Computed values

Q: What does r2SCAN meta-GGA give for Pb3Li in I4/mmm?
A: The bulk modulus B is 39 GPa.

Task: estimate the r2SCAN meta-GGA result for Al3CuLi4O8 in R-3m.
Answer: bulk modulus B 150 GPa